Computed values

titanium vanadium sulfide (Ti₂VS₄) (No. 12) / r²SCAN / plasma frequency ωp: 1.87 eV / root-mean-square Fermi velocity: 2.76 ×10⁵ m/s / ρ·λ: 41.5 ×10⁻¹⁶ Ω m² / ωp,min: 1.18 eV / maximum plasma frequency: 2.47 eV / ρλ product along the best axis: 25.6 ×10⁻¹⁶ Ω m²
strontium erbium gallium sulfide (Sr₂ErGaS₅) (No. 36) / HSE (remark: 4f levels left out) / computed Eg: 2.9 eV